First-principles data

1. gas-phase silylation Rh(hfac)(CO)2 + SiH2Cl2 → Rh(SiHCl2)(CO)2 + Hhfac, Hhfac: hexafluoroacetylacetone (enol), hfac: hexafluoroacetylacetonate: r²SCAN-D4//ωB97X-D3(BJ) (remark: not checked against measurements; an atom bridges the metal and another atom in the product) heat of reaction ΔH at 298 K 102.0 kJ mol⁻¹
2. gas-phase abstraction Sc(acac)3 + CH3 → Sc(CH3C(O)CHC(CH2)O)(acac)2 + CH4, acac: acetylacetonate: PW6B95-D3(BJ)//ωB97X-D3(BJ) (remark: the same calculation in ωB97M-V missed its lab check on transition metals' reaction enthalpies) heat of reaction ΔH at 298 K -53.3 kJ mol⁻¹
3. the gas-phase protolysis Ru(Me-amd)2(CO)2 + CH3CH(CH3)OH → Ru(CH3CH(CH3)O)(Me-amd)(CO)2 + HMe-amd, HMe-amd: N,N'-dimethylacetamidine, Me-amd: N,N'-dimethylacetamidinate: ωB97M-V//ωB97X-D3(BJ) (ωB97X-V for some structures) (remark: this method missed its lab check on transition metals' reaction enthalpies) heat of reaction ΔH at 298 K 113.0 kJ mol⁻¹, Gibbs free energy of reaction at 100 °C and 1 bar 108.0 kJ mol⁻¹, Gibbs free energy of reaction at 200 °C and 1 bar 105.8 kJ mol⁻¹, Gibbs free energy of reaction at 300 °C and 1 bar 103.4 kJ mol⁻¹, Gibbs free energy of reaction at 400 °C and 1 bar 100.9 kJ mol⁻¹
4. gas-phase abstraction Ni(EtCp)2 + CH3 → Ni(cyclo[C(CHCH3)CHCHCHCH])(EtCp) + CH4: PW6B95-D3(BJ)//ωB97X-D3(BJ) (remark: the same calculation in ωB97M-V missed its lab check on transition metals' reaction enthalpies) heat of reaction ΔH at 298 K -95.6 kJ mol⁻¹